Calculated properties

When BaLa<sub>3</sub>Se<sub>4</sub> (No. 194) is calculated with r2SCAN+rVV10, the orbital-resolved DOS at E<sub>F</sub> for Ba 5d (eV⁻¹ per Ba atom) is 0.49, the orbital-resolved DOS at E<sub>F</sub> for La 5d (eV⁻¹ per La atom) is 0.90, the orbital-resolved DOS at E<sub>F</sub> for La 4f (eV⁻¹ per La atom) is 0.21 and the orbital-resolved DOS at E<sub>F</sub> for Se 4p (eV⁻¹ per Se atom) is 0.061.
We ran DFT (r2SCAN) on Y<sub>2</sub>ZrPt<sub>9</sub> (No. 123) and found that its orbital-resolved DOS at E<sub>F</sub> for Y 4d (eV⁻¹ per Y atom) is 0.15, its orbital-resolved DOS at E<sub>F</sub> for Zr 4d (eV⁻¹ per Zr atom) is 0.20 and its orbital-resolved DOS at E<sub>F</sub> for Pt 5d (eV⁻¹ per Pt atom) is 0.55.
We ran r2SCAN+rVV10 on CaPuTe2 (P-3m1) and found that its orbital-resolved DOS at E<sub>F</sub> for Ca 3d (eV⁻¹ per Ca atom) is 0.042, its orbital-resolved DOS at E<sub>F</sub> for Pu 6d (eV⁻¹ per Pu atom) is 0.28, its orbital-resolved DOS at E<sub>F</sub> for Pu 5f (eV⁻¹ per Pu atom) is 0.86, its orbital-resolved DOS at E<sub>F</sub> for Te 5s (eV⁻¹ per Te atom) is 0.001 and its orbital-resolved DOS at E<sub>F</sub> for Te 5p (eV⁻¹ per Te atom) is 0.036.
We ran r2SCAN+U on Sr<sub>3</sub>FeTiO<sub>7</sub> (No. 107) and found that its orbital-resolved DOS at E<sub>F</sub> for Sr 4d (eV⁻¹ per Sr atom) is 0.004, its orbital-resolved DOS at E<sub>F</sub> for Fe 3d (eV⁻¹ per Fe atom) is 0.15, its orbital-resolved DOS at E<sub>F</sub> for Ti 3d (eV⁻¹ per Ti atom) is 0.007 and its orbital-resolved DOS at E<sub>F</sub> for O 2p (eV⁻¹ per O atom) is 0.071.
We ran DFT (r2SCAN) on Ag<sub>2</sub>Au<sub>4</sub>Al (No. 65) and found that its orbital-resolved DOS at E<sub>F</sub> for Ag 4d (eV⁻¹ per Ag atom) is 0.032, its orbital-resolved DOS at E<sub>F</sub> for Au 5d (eV⁻¹ per Au atom) is 0.078 and its orbital-resolved DOS at E<sub>F</sub> for Al 3p (eV⁻¹ per Al atom) is 0.21.
We ran DFT (r2SCAN) on WRu<sub>2</sub>Ir (No. 63) and found that its orbital-resolved DOS at E<sub>F</sub> for W 5d (eV⁻¹ per W atom) is 0.31, its orbital-resolved DOS at E<sub>F</sub> for Ru 4d (eV⁻¹ per Ru atom) is 0.79 and its orbital-resolved DOS at E<sub>F</sub> for Ir 5d (eV⁻¹ per Ir atom) is 0.43.
We ran DFT (r2SCAN) on ScHfAu<sub>4</sub> (No. 123) and found that its orbital-resolved DOS at E<sub>F</sub> for Sc 3d (eV⁻¹ per Sc atom) is 0.27, its orbital-resolved DOS at E<sub>F</sub> for Hf 5d (eV⁻¹ per Hf atom) is 0.56 and its orbital-resolved DOS at E<sub>F</sub> for Au 5d (eV⁻¹ per Au atom) is 0.029.
We ran DFT (r2SCAN) on CaGaAs (Pnma) and found that its orbital-resolved DOS at E<sub>F</sub> for Ca 3d (eV⁻¹ per Ca atom) is 0.046, its orbital-resolved DOS at E<sub>F</sub> for Ga 4s (eV⁻¹ per Ga atom) is 0.024, its orbital-resolved DOS at E<sub>F</sub> for Ga 4p (eV⁻¹ per Ga atom) is 0.086, its orbital-resolved DOS at E<sub>F</sub> for As 4s (eV⁻¹ per As atom) is 0.013 and its orbital-resolved DOS at E<sub>F</sub> for As 4p (eV⁻¹ per As atom) is 0.042.
We ran DFT (r2SCAN) on Sc<sub>3</sub>Rh<sub>2</sub>PdGa<sub>3</sub> (No. 189) and found that its orbital-resolved DOS at E<sub>F</sub> for Sc 3d (eV⁻¹ per Sc atom) is 0.65, its orbital-resolved DOS at E<sub>F</sub> for Rh 4d (eV⁻¹ per Rh atom) is 0.39, its orbital-resolved DOS at E<sub>F</sub> for Pd 4d (eV⁻¹ per Pd atom) is 0.20, its orbital-resolved DOS at E<sub>F</sub> for Ga 4s (eV⁻¹ per Ga atom) is 0.033 and its orbital-resolved DOS at E<sub>F</sub> for Ga 4p (eV⁻¹ per Ga atom) is 0.66.
When Mg<sub>4</sub>VPd<sub>15</sub> (No. 123) is calculated with DFT (r2SCAN), the orbital-resolved DOS at E<sub>F</sub> for V 3d (eV⁻¹ per V atom) is 1.41 and the orbital-resolved DOS at E<sub>F</sub> for Pd 4d (eV⁻¹ per Pd atom) is 0.92.
We ran DFT (r2SCAN) on Ca<sub>2</sub>Ag<sub>3</sub>AlGe<sub>4</sub> (No. 115) and found that its orbital-resolved DOS at E<sub>F</sub> for Ca 3d (eV⁻¹ per Ca atom) is 0.15, its orbital-resolved DOS at E<sub>F</sub> for Ag 4d (eV⁻¹ per Ag atom) is 0.064, its orbital-resolved DOS at E<sub>F</sub> for Al 3p (eV⁻¹ per Al atom) is 0.039, its orbital-resolved DOS at E<sub>F</sub> for Ge 4s (eV⁻¹ per Ge atom) is 0.043 and its orbital-resolved DOS at E<sub>F</sub> for Ge 4p (eV⁻¹ per Ge atom) is 0.33.
We ran r2SCAN+rVV10 on SnBi<sub>2</sub>Se (No. 11) and found that its orbital-resolved DOS at E<sub>F</sub> for Sn 5s (eV⁻¹ per Sn atom) is 0.012, its orbital-resolved DOS at E<sub>F</sub> for Sn 5p (eV⁻¹ per Sn atom) is 0.066, its orbital-resolved DOS at E<sub>F</sub> for Bi 6s (eV⁻¹ per Bi atom) is 0.020, its orbital-resolved DOS at E<sub>F</sub> for Bi 6p (eV⁻¹ per Bi atom) is 0.31 and its orbital-resolved DOS at E<sub>F</sub> for Se 4p (eV⁻¹ per Se atom) is 0.024.
When Y<sub>6</sub>Mn<sub>2</sub>Ga (No. 71) is calculated with DFT (r2SCAN), the orbital-resolved DOS at E<sub>F</sub> for Y 4d (eV⁻¹ per Y atom) is 0.78, the orbital-resolved DOS at E<sub>F</sub> for Mn 3d (eV⁻¹ per Mn atom) is 0.56, the orbital-resolved DOS at E<sub>F</sub> for Ga 4s (eV⁻¹ per Ga atom) is 0.017 and the orbital-resolved DOS at E<sub>F</sub> for Ga 4p (eV⁻¹ per Ga atom) is 0.29.
When Mg2Pt5ZnB2 (P4/mbm) is calculated with DFT (r2SCAN), the orbital-resolved DOS at E<sub>F</sub> for Pt 5d (eV⁻¹ per Pt atom) is 0.27, the orbital-resolved DOS at E<sub>F</sub> for Zn 3d (eV⁻¹ per Zn atom) is 0.010 and the orbital-resolved DOS at E<sub>F</sub> for B 2p (eV⁻¹ per B atom) is 0.20.
When Ba<sub>2</sub>Sr<sub>8</sub>Mg (No. 123) is calculated with DFT (r2SCAN), the orbital-resolved DOS at E<sub>F</sub> for Ba 5d (eV⁻¹ per Ba atom) is 0.28 and the orbital-resolved DOS at E<sub>F</sub> for Sr 4d (eV⁻¹ per Sr atom) is 0.39.
We ran r2SCAN+U on BaSrMo<sub>2</sub>O<sub>6</sub> (No. 139) and found that its orbital-resolved DOS at E<sub>F</sub> for Ba 5d (eV⁻¹ per Ba atom) is 0.026, its orbital-resolved DOS at E<sub>F</sub> for Sr 4d (eV⁻¹ per Sr atom) is 0.020, its orbital-resolved DOS at E<sub>F</sub> for Mo 4d (eV⁻¹ per Mo atom) is 0.42 and its orbital-resolved DOS at E<sub>F</sub> for O 2p (eV⁻¹ per O atom) is 0.073.
We ran DFT (r2SCAN) on Zr<sub>2</sub>AgAl (No. 47) and found that its orbital-resolved DOS at E<sub>F</sub> for Zr 4d (eV⁻¹ per Zr atom) is 1.22, its orbital-resolved DOS at E<sub>F</sub> for Ag 4d (eV⁻¹ per Ag atom) is 0.10 and its orbital-resolved DOS at E<sub>F</sub> for Al 3p (eV⁻¹ per Al atom) is 0.29.
When Y<sub>2</sub>Pd<sub>3</sub>Ag<sub>2</sub> (No. 12) is calculated with DFT (r2SCAN), the orbital-resolved DOS at E<sub>F</sub> for Y 4d (eV⁻¹ per Y atom) is 0.58, the orbital-resolved DOS at E<sub>F</sub> for Pd 4d (eV⁻¹ per Pd atom) is 0.10 and the orbital-resolved DOS at E<sub>F</sub> for Ag 4d (eV⁻¹ per Ag atom) is 0.026.
When Mg<sub>2</sub>Pd<sub>3</sub>Zn<sub>6</sub> (No. 2) is calculated with DFT (r2SCAN), the orbital-resolved DOS at E<sub>F</sub> for Pd 4d (eV⁻¹ per Pd atom) is 0.11 and the orbital-resolved DOS at E<sub>F</sub> for Zn 3d (eV⁻¹ per Zn atom) is 0.005.
We ran DFT (r2SCAN) on BaAuAl<sub>3</sub> (No. 107) and found that its orbital-resolved DOS at E<sub>F</sub> for Ba 5d (eV⁻¹ per Ba atom) is 0.59, its orbital-resolved DOS at E<sub>F</sub> for Au 5d (eV⁻¹ per Au atom) is 0.084 and its orbital-resolved DOS at E<sub>F</sub> for Al 3p (eV⁻¹ per Al atom) is 0.40.
When La<sub>2</sub>PdP<sub>2</sub> (No. 194) is calculated with DFT (r2SCAN), the orbital-resolved DOS at E<sub>F</sub> for La 5d (eV⁻¹ per La atom) is 0.35, the orbital-resolved DOS at E<sub>F</sub> for La 4f (eV⁻¹ per La atom) is 0.025, the orbital-resolved DOS at E<sub>F</sub> for Pd 4d (eV⁻¹ per Pd atom) is 0.12 and the orbital-resolved DOS at E<sub>F</sub> for P 3p (eV⁻¹ per P atom) is 0.085.
When LaCu<sub>2</sub>Ga<sub>3</sub> (No. 191) is calculated with DFT (r2SCAN), the orbital-resolved DOS at E<sub>F</sub> for La 5d (eV⁻¹ per La atom) is 0.55, the orbital-resolved DOS at E<sub>F</sub> for La 4f (eV⁻¹ per La atom) is 0.089, the orbital-resolved DOS at E<sub>F</sub> for Cu 3d (eV⁻¹ per Cu atom) is 0.082, the orbital-resolved DOS at E<sub>F</sub> for Ga 4s (eV⁻¹ per Ga atom) is 0.066 and the orbital-resolved DOS at E<sub>F</sub> for Ga 4p (eV⁻¹ per Ga atom) is 0.20.
We ran DFT (r2SCAN) on HfTiPd4Zn2 (P4/mmm) and found that its orbital-resolved DOS at E<sub>F</sub> for Hf 5d (eV⁻¹ per Hf atom) is 0.81, its orbital-resolved DOS at E<sub>F</sub> for Ti 3d (eV⁻¹ per Ti atom) is 1.59, its orbital-resolved DOS at E<sub>F</sub> for Pd 4d (eV⁻¹ per Pd atom) is 0.26 and its orbital-resolved DOS at E<sub>F</sub> for Zn 3d (eV⁻¹ per Zn atom) is 0.007.
When Pd<sub>4</sub>Au<sub>5</sub>In (No. 2) is calculated with DFT (r2SCAN), the orbital-resolved DOS at E<sub>F</sub> for Pd 4d (eV⁻¹ per Pd atom) is 0.23, the orbital-resolved DOS at E<sub>F</sub> for Au 5d (eV⁻¹ per Au atom) is 0.092, the orbital-resolved DOS at E<sub>F</sub> for In 5s (eV⁻¹ per In atom) is 0.11 and the orbital-resolved DOS at E<sub>F</sub> for In 5p (eV⁻¹ per In atom) is 0.30.
When La<sub>2</sub>Pd<sub>3</sub>AlSn<sub>4</sub> (No. 115) is calculated with DFT (r2SCAN), the orbital-resolved DOS at E<sub>F</sub> for La 5d (eV⁻¹ per La atom) is 0.54, the orbital-resolved DOS at E<sub>F</sub> for La 4f (eV⁻¹ per La atom) is 0.093, the orbital-resolved DOS at E<sub>F</sub> for Pd 4d (eV⁻¹ per Pd atom) is 0.18, the orbital-resolved DOS at E<sub>F</sub> for Al 3p (eV⁻¹ per Al atom) is 0.13, the orbital-resolved DOS at E<sub>F</sub> for Sn 5s (eV⁻¹ per Sn atom) is 0.031 and the orbital-resolved DOS at E<sub>F</sub> for Sn 5p (eV⁻¹ per Sn atom) is 0.32.
When Sr2Ni2Zn (C2/c) is calculated with DFT (r2SCAN), the orbital-resolved DOS at E<sub>F</sub> for Sr 4d (eV⁻¹ per Sr atom) is 0.39, the orbital-resolved DOS at E<sub>F</sub> for Ni 3d (eV⁻¹ per Ni atom) is 0.37 and the orbital-resolved DOS at E<sub>F</sub> for Zn 3d (eV⁻¹ per Zn atom) is 0.011.
When PtAuAl<sub>2</sub> (No. 99) is calculated with DFT (r2SCAN), the orbital-resolved DOS at E<sub>F</sub> for Pt 5d (eV⁻¹ per Pt atom) is 0.16, the orbital-resolved DOS at E<sub>F</sub> for Au 5d (eV⁻¹ per Au atom) is 0.047 and the orbital-resolved DOS at E<sub>F</sub> for Al 3p (eV⁻¹ per Al atom) is 0.27.
We ran DFT (r2SCAN) on BaSrSnGe (No. 38) and found that its orbital-resolved DOS at E<sub>F</sub> for Ba 5d (eV⁻¹ per Ba atom) is 0.40, its orbital-resolved DOS at E<sub>F</sub> for Sr 4d (eV⁻¹ per Sr atom) is 0.26, its orbital-resolved DOS at E<sub>F</sub> for Sn 5s (eV⁻¹ per Sn atom) is 0.018, its orbital-resolved DOS at E<sub>F</sub> for Sn 5p (eV⁻¹ per Sn atom) is 0.17, its orbital-resolved DOS at E<sub>F</sub> for Ge 4s (eV⁻¹ per Ge atom) is 0.025 and its orbital-resolved DOS at E<sub>F</sub> for Ge 4p (eV⁻¹ per Ge atom) is 0.19.
We ran DFT (r2SCAN) on Ta<sub>5</sub>Mo<sub>4</sub>Ir (No. 123) and found that its orbital-resolved DOS at E<sub>F</sub> for Ta 5d (eV⁻¹ per Ta atom) is 0.30, its orbital-resolved DOS at E<sub>F</sub> for Mo 4d (eV⁻¹ per Mo atom) is 0.51 and its orbital-resolved DOS at E<sub>F</sub> for Ir 5d (eV⁻¹ per Ir atom) is 0.62.
We ran DFT (r2SCAN) on CaAuGa<sub>3</sub> (No. 107) and found that its orbital-resolved DOS at E<sub>F</sub> for Ca 3d (eV⁻¹ per Ca atom) is 0.26, its orbital-resolved DOS at E<sub>F</sub> for Au 5d (eV⁻¹ per Au atom) is 0.086, its orbital-resolved DOS at E<sub>F</sub> for Ga 4s (eV⁻¹ per Ga atom) is 0.056 and its orbital-resolved DOS at E<sub>F</sub> for Ga 4p (eV⁻¹ per Ga atom) is 0.33.
We ran r2SCAN+rVV10 on Ba<sub>7</sub>Bi<sub>3</sub>O<sub>2</sub> (No. 139) and found that its orbital-resolved DOS at E<sub>F</sub> for Ba 5d (eV⁻¹ per Ba atom) is 0.58, its orbital-resolved DOS at E<sub>F</sub> for Bi 6s (eV⁻¹ per Bi atom) is 0.008, its orbital-resolved DOS at E<sub>F</sub> for Bi 6p (eV⁻¹ per Bi atom) is 0.067 and its orbital-resolved DOS at E<sub>F</sub> for O 2p (eV⁻¹ per O atom) is 0.008.
When Ta<sub>6</sub>SnSb (No. 200) is calculated with DFT (r2SCAN), the orbital-resolved DOS at E<sub>F</sub> for Ta 5d (eV⁻¹ per Ta atom) is 0.88, the orbital-resolved DOS at E<sub>F</sub> for Sn 5s (eV⁻¹ per Sn atom) is 0.011, the orbital-resolved DOS at E<sub>F</sub> for Sn 5p (eV⁻¹ per Sn atom) is 0.097, the orbital-resolved DOS at E<sub>F</sub> for Sb 5s (eV⁻¹ per Sb atom) is 0.007 and the orbital-resolved DOS at E<sub>F</sub> for Sb 5p (eV⁻¹ per Sb atom) is 0.070.